## Y2O3 (bixbyite), (111) surface, no adsorbates, ligand transfer O* + NbCl5 → O-NbCl4* + Cl*, which hands Cl to a top Y atom (originally bonded to 5 O), surface area of 1.94 nm² per cell
transition-state theory on RPBE//r2SCAN+rVV10 results
remark: not checked against measurements; a higher saddle may lie on the way; the ligand ends on another atom
log10 of the rate constant of crossing the barrier in s⁻¹ (from the adsorbed state, 150 °C): -4.7
log10 of the rate constant of crossing the barrier in s⁻¹ (from the adsorbed state, 250 °C): -1.3
log10 of the rate constant of crossing the barrier in s⁻¹ (from the adsorbed state, 350 °C): 0.9